DFT results

Task: estimate the PET-OMat-S (machine-learned potential) result for In4GaSb5 [Imm2].
Answer: formation energy -0.1 eV per atom

Q: What does DFT (r2SCAN) give for the (111) surface of vacancy-ordered double perovskite Cs2SnCl6 [Fm-3m] (11.9 Å film)?
A: The calculated band gap is 3.4 eV.
Experimentally, bulk Cs2SnCl6 (vacancy-ordered double perovskite, Fm-3m) has a band gap of 3.9 eV.